First-principles data

According to r²SCAN, Nb3TiO6 in R-3 (temperature: 300, carriers: holes, doping: 19) has a mobility of holes at 300 K by AMSET along the second-best axis of 16 cm²/(V s), a share of polar phonons in the pure crystal's scattering of holes at 300 K of 86 %, a rate at which polar phonons scatter holes in the pure crystal at 300 K of 38.7 per ps, a mobility with 10¹⁹ holes per cm³ at 300 K by AMSET of 10 cm²/(V s), a conductivity with 10¹⁹ holes per cm³ at 300 K by AMSET of 16 S/cm and a peak power factor with holes at 300 K by AMSET along the best axis of 23.9 μW/(cm K²).